DFT results

Formula  Case  Theory  Remark  Frozen-atom removal energy (to take neutral SiF far away with every atom frozen) [eV]
p(2×2)-reconstructed Si(100) slab (initially adsorbate-free, tilted dimers) with F added at a surface density of 3.4 nm⁻²  recoil ejection of SiF from the surface, COM kick to SiF along the outward normal, 3 Si-Si bonds to slab, group's Si at depth 1.52 Å from topmost atom, A_cell = 1.18 nm², T = 0 K  HSE06 on r2SCAN geometries  the same calculation in r2SCAN missed its lab check on differences between elements' cohesive energies  6.28